[r2SCAN-L] CaZnW2O8 in I-4 (remark: doubtful: the cell and its end members may not have kept one structure): mixing enthalpy with respect to I41/a CaWO4 and I41/a ZnWO4 = 29.26 meV atom⁻¹